Calculated properties

- low-density amorphous InGaZnO4 (5.53 g/cm³), Ga atom (bonded to 4 O; 3.51 Å from the defect) at an O vacancy (charge 0; the missing O was bonded to 1 In, 1 Ga and 2 Zn; nearest metals Ga at 1.6 Å, Zn at 1.8 Å, In at 2.2 Å, Zn at 2.6 Å and Ga at 3.5 Å): HSE06 on r2SCAN geometries (remark: such values missed their lab check; a learned potential made the glass) quadrupole coupling C_Q of ⁷¹Ga -7.8 MHz